First-principles data

The band of the O-H stretch of weakly hydrogen-bonded OH bonded to Si (one mode per cell) at the reacting site before the step O-SiMe3* + MgCp2 → O-Mg(C5H5)* + Si(C5H5)Me3 (earlier: SiMe3(NMe2) binds at O-H and loses NMe2 as HNMe2) on α-cristobalite SiO2(101) with a single-silanol density of 4.9 nm⁻² (A_cell = 1.6 nm²) was studied in r2SCAN+rVV10, where its average bond length for the stretching mode equals 0.964 angstrom, its interatomic force constant along the bond axis, from the Cartesian Hessian equals 48.9 eV/Å² and its H···O H-bond distance equals 2.42 angstrom.
A C atom (bonded to H, 2 C and Mg, and to Mo of the surface; one of 2 alike) of intact adsorbed MgCp2 on bare Mo(110) (coverage 0.89 per nm²) was studied in PBEsol ΔSCF on r2SCAN+rVV10 geometries (remark: its lab check passed, but had no case like this; partly dissociated, with a bond stretched by over 18%), where its C 1s core-level binding energy relative to EF (calibrated against one experimental peak) equals 284.42 eV.
EtOH adsorbed on bare monoclinic ZrO2(001) (molecular adsorption, coverage 0.93 nm⁻²) was studied in rev-vdW-DF2//r2SCAN+rVV10 (remark: the surface is metastable, as it has a lower form; at best metastable, as a reacted form is lower in r2SCAN+rVV10), where its adsorption energy (negative if bound) equals -1.57 eV.
Within LAK + Landauer transport, N at the Σ3 (112)[1-10] symmetric tilt grain boundary (coherent twin) in bcc W (interstitial, 8.13 solute atoms/nm²) (remark: the same calculation in r2SCAN missed its lab check on pure metals' clean boundaries; may not be converged) is found to have a solute contribution to the specific grain boundary resistance of 0.28 fΩ m², a specific resistance (resistance × area) of 1.38 fΩ m², a R̄ of 50.3 % and a G/A (Landauer) of 0.3635 ×10¹⁵ S/m².
Within HSE, fluorine incorporated on the oxygen sublattice adjacent to magnesium incorporated on the aluminum sublattice in rhombohedral LaAlO3 (lowest-energy structure taken separately for each charge) (remark: rough, as the host's stress is far from linear; not checked against measurements) is found to have a minimum principal component of the elastic dipole tensor for q = 0 (positive = expansive) of 7.3 eV, an intermediate principal elastic dipole component, charge 0 (sign convention: positive = expansive) of 9.3 eV and a highest principal component of the elastic dipole tensor, P_max (charge state 0, positive for expansion of the host) of 9.9 eV.
Within PBEsol ΔSCF on r2SCAN+rVV10 geometries, an O atom (in O3Ru; bonded to Ru, and to Si of the surface; O-Ru 2.10 Å, O-surface Si 1.58 Å) of reacted RuO4 (split into O3Ru (on Co and Si) and O (on Co and Si)) on clean CoSi2(111) surface with Si–Co–Si trilayer termination (adsorbed at an areal density of 0.91/nm²) (remark: not checked against measurements; other products may be lower) is found to have an O 1s binding energy shift relative to O bonded to Ru in gas-phase RuO4 (work function of the adsorbate-free surface added) of -5.06 eV.
Within rev-vdW-DF2, Cl atom adsorbed on Ru–Si-terminated CsCl-structured RuSi(110) bearing 14.4 F/nm² (lateral cell area: 0.97 nm²) (remark: the surface itself rearranges; the layer rearranges into a lower form than its reference; an adsorbed state may be short-lived; the layer has a lower arrangement that the search missed; the search may have missed a lower arrangement of the layer; may include a further rebuilding of the surface; the layer is metastable) is found to have a nearest-neighbour Cl_ads–Ru_surf distance of 2.37 angstrom.
Au on Si's site next to interstitial vanadium (V, which isn't a vacancy) in diamond cubic Si (Fd-3m) (net spin 1 μB at charge +1 and 2 μB at charge 0) was studied in r²SCAN (remark: may be a broken-symmetry spin state; such barriers missed their lab check, and real ones can be far lower), where its Marcus barrier for hole capture in charge state 0 equals 0.08 eV.
A Ga atom (bonded to 4 O; 2.62 Å from the defect) at interstitial H (charge -1; as H on metal; nearest metals In at 1.8 Å, Ga at 1.9 Å, Ga at 2.6 Å, In at 2.7 Å and Ga at 3.2 Å) in amorphous InGaO_x (In/Ga = 1/2) was studied in r²SCAN (remark: such values missed their lab check; a learned potential made the glass; usually not the lowest form at this charge), where its NQCC C_Q for Ga-71 equals 21.7 MHz and its electric-field-gradient (EFG) asymmetry η equals 0.83.
One Ar atom in amorphous phase of ZrSiO4 (at one cell's bottleneck, in a ring of 3 Zr, 3 Si and 6 O atoms, centred 0.77 Å from the nearest atom of the undisturbed glass, closest contact Ar to O 2.54 Å, at the transition state) was studied in r2SCAN+rVV10 (remark: a learned potential made the glass; bonds of the glass change), where its q_Bader(Ar) equals -0.03 e, its largest shift in position of a host atom equals 1.92 angstrom and its host strain energy equals 2.72 eV.
the reaction CoCp2* → Co(cyclo[CCHCHCHCH])(Cp)* + H* on Co/Si-terminated CoSi(100) precovered with 1.9 (Cp) per nm² (lateral cell area: 1.56 nm²) was studied in rev-vdW-DF2 (remark: this method missed its lab check on clean surfaces' barriers), where its Ea from the adsorbed reactant equals 0.21 eV and its coverage-induced shift of the transition-state energy from its clean-surface value, both relative to the gas phase equals 0.02 eV.
An In atom (bonded to 6 O; 2.65 Å from the defect) at an O vacancy holding two H (charge +2; as one H on metal and a hydroxyl; the missing O was bonded to 1 In and 2 Ga; nearest metals Ga at 2.0 Å, Ga at 2.1 Å, In at 2.4 Å, In at 3.0 Å and Ga at 3.7 Å) in amorphous In-Ga oxide (In:Ga = 2:1) was studied in r²SCAN (remark: not checked against measurements; a learned potential made the glass; without the cell's charged background, about 0.2 eV higher per unit of positive charge; with the core hole its sign may differ), where its ΔEB(In 1s, initial state) with respect to the pristine-film In average equals 0.73 eV and its initial-state ΔBE(In 1s) vs. the same atom without the defect equals 0.48 eV.